We ran r2SCAN+U+rVV10 on MnF4 (Cmce) and found that its minimum Mn–F interatomic distance is 1.73 Å. We ran r²SCAN on Zr3C2O (C2/m) and found that its minimum Zr–C interatomic distance is 2.28 Å and its minimum Zr–O interatomic distance is 2.38 Å. We ran r2SCAN+rVV10 on CuSeF (C2/m) and found that its minimum Cu–F interatomic distance is 2.05 Å and its shortest Se–Se distance is 2.34 Å. When Be2Si2AsP3 (C2) is calculated with r²SCAN, the minimum Be–P interatomic distance is 2.17 Å, the minimum Be–As interatomic distance is 2.24 Å and the minimum Si–P interatomic distance is 2.25 Å. We ran r²SCAN on Ba2Zn2F9 (Pnma) and found that its minimum Zn–F interatomic distance is 1.89 Å and its minimum Ba–F interatomic distance is 2.68 Å. We ran r²SCAN on Bi5Ir2O12 (C2/m) and found that its minimum Ir–O interatomic distance is 1.97 Å and its minimum Bi–O interatomic distance is 2.35 Å. We ran r2SCAN+U on MgNi2O3(O2) (Cmcm) and found that its shortest O–O distance is 1.33 Å, its minimum Ni–O interatomic distance is 1.90 Å and its minimum Mg–O interatomic distance is 1.96 Å. We ran r²SCAN on Sr2YCu2NbO8 (P4/mmm) and found that its minimum Cu–O interatomic distance is 1.95 Å, its minimum Nb–O interatomic distance is 1.95 Å, its minimum Y–O interatomic distance is 2.42 Å and its minimum Sr–O interatomic distance is 2.77 Å. When Zr2TaS6 (C2/m) is calculated with r2SCAN+rVV10, the minimum Ta–S interatomic distance is 2.46 Å and the minimum Zr–S interatomic distance is 2.54 Å. When NbNiP2 (Pnma) is calculated with r²SCAN, the minimum Ni–P interatomic distance is 2.26 Å and the minimum Nb–P interatomic distance is 2.52 Å. We ran r2SCAN+rVV10 on NiZrSnS3 (P2_1/m) and found that its minimum Ni–S interatomic distance is 2.22 Å, its minimum Zr–S interatomic distance is 2.51 Å and its minimum Sn–S interatomic distance is 2.77 Å. When TiAs2O7 (C2/c) is calculated with r²SCAN, the minimum As–O interatomic distance is 1.66 Å and the minimum Ti–O interatomic distance is 1.93 Å. We ran r²SCAN on LaTa3O9 (Pnma) and found that its minimum Ta–O interatomic distance is 1.95 Å and its minimum La–O interatomic distance is 2.46 Å. When α-SeO2 is calculated with r2SCAN+rVV10, the minimum Se–O interatomic distance is 1.63 Å. We ran r2SCAN+rVV10 on C16H16ClNO4 (Cc) and found that its minimum H–N interatomic distance is 1.02 Å, its minimum C–H interatomic distance is 1.08 Å, its minimum C–O interatomic distance is 1.24 Å, its shortest C–C distance is 1.39 Å and its minimum C–Cl interatomic distance is 1.74 Å. When PaSiBr (R-3m) is calculated with r2SCAN+rVV10, the shortest Si–Si distance is 2.32 Å, the minimum Pa–Si interatomic distance is 2.93 Å and the minimum Pa–Br interatomic distance is 3.06 Å.